Calculated properties

1. Gd2 Mo1 N1 O4 [P-1]: PBE atomic volume 14.2 Å3/atom
2. Mg3 N4 Zr2 [R-3m]: r2SCAN atomic volume 14.1 Å3/atom
3. Zr2Te3I [P21/m]: r2SCAN+rVV10 atomic volume 31.5 Å3/atom
4. LiFeO(PO4) [Cmme]: r2SCAN+U atomic volume 10.7 Å3/atom